DFT results

the gas-phase dissociative electron attachment e⁻ + TiMe4 → TiMe3⁻ + CH3 was studied in r²SCAN-D4//ωB97X-D3(BJ) (remark: not checked against measurements; a ground state's spin is unsure), where its thermodynamic threshold (T = 0 K) equals 2.30 eV.
The reaction AlMe3 → AlMe2* + Me* (AlMe3 = trimethylaluminium) at a full inhibitor layer of butanethiol (bound by BuSH → C4H9S* + ½ H2; 5.7 per nm²), less one molecule per cell, on clean ruthenium (0001) surface (surface cell area 1.57 nm², p = 10 Pa) was studied in transition-state theory on optB88-vdW//r²SCAN+rVV10 (remark: not checked against measurements; from a constrained structure, not a true saddle; the product can fall back, so it assumes a further step that takes 1 s; the top may be a constrained point on the way into the layer; with estimated vibrations), where its log10 of the net turnover frequency in s⁻¹ at 150 °C, neglecting competing reactions equals -3.3, its log10 of the net turnover frequency in s⁻¹ at 250 °C, neglecting competing reactions equals -5.4 and its log10 of the net turnover frequency in s⁻¹ at 350 °C, neglecting competing reactions equals -6.8.
A Ga atom (bonded to 4 O; 1.94 Å from the defect) at an O vacancy (charge 0; the missing O was bonded to 3 Ga; nearest metals Ga at 1.4 Å, Ga at 1.7 Å, Ga at 1.9 Å, Zn at 3.5 Å and Zn at 3.5 Å) in amorphous phase of In-Ga-Zn-O with 1:3:2 cation stoichiometry was studied in DFT-r2SCAN (remark: not checked against measurements; a learned potential made the glass; with the core hole its sign may differ), where its initial-state Ga 1s core-level shift (CLS) from the mean Ga binding energy in the defect-free film equals 0.22 eV and its change in the atom's initial-state Ga 1s binding energy on introducing the defect equals 0.08 eV.
Within r²SCAN on HSE06 geometries, a Fe atom occupying a Hf lattice site in baddeleyite-type HfO2 (charge +1, spin 5/2, about C1 symmetry, nucleus: O with 1 Fe at 2.05 Å and 3 Hf at 2.10 to 2.22 Å, 2.05 Å from the atom with the most spin) is found to have a ¹⁷O quadrupole coupling constant of -1.82 MHz and a local spin population from Voronoi analysis of 0.128 electrons.
Within ωB97M-V//PBE0-D3(BJ) in PySCF, the gas-phase reaction AsBr2 → AsBr + Br is found to have an enthalpy of bond dissociation at 298 K of 246.2 kJ/mol.
Within PBEsol on r²SCAN+rVV10 geometries, N substituting for O at the 180° domain wall on (010) in ferroelectric orthorhombic (Pca2_1) HfO2 (-1 charge state, 4-coordinated O site, defect position (0.25, 0.25, 0.25) in the nonpolar parent cell, 1 defect/53 Å² of wall, tetragonal mode changing sign across the wall with polar layers in register, local Pbca structure) (remark: not checked against measurements; uncorrected for its images' field, which can attract the wall) is found to have a defect–domain-wall binding energy (positive = attractive) of 0.009 eV and a magnitude of ΔE between the domains on either side of the wall of 0.000 eV.
Within DFT-r2SCAN, F on O's site in amorphous InGaZnO4 (at an O site originally bonded to Ga at 1.89 Å, Zn at 2.02 Å, In at 2.18 Å) (remark: a learned potential made the glass; not checked against measurements; one site in one model; in a larger cell the conduction band may take its electrons) is found to have an E_CBM - E(+/−) of -1.49 eV.
Ge–Si bond oxidation by peracetic acid in water (Ge(SiH3)F2–SiH3 cluster model of SiGe) (explicit solvation by 3 extra waters, 1 molar etchant, oxidation in more than one elementary step) was studied in ωB97M-V/SMD//B3LYP-D4 (remark: this method missed its lab check; no saddle was found, so a constrained structure stands in for it), where its free energy of the second transition state (Ge–Si bond breaking) relative to the isolated reactants at 25 °C equals 52.7 kJ/mol.